Simulation summary

According to WC, FO$_3$ScSr$_2$ (space group P4/nmm) has a formation energy from the elements of -3.53 eV per atom.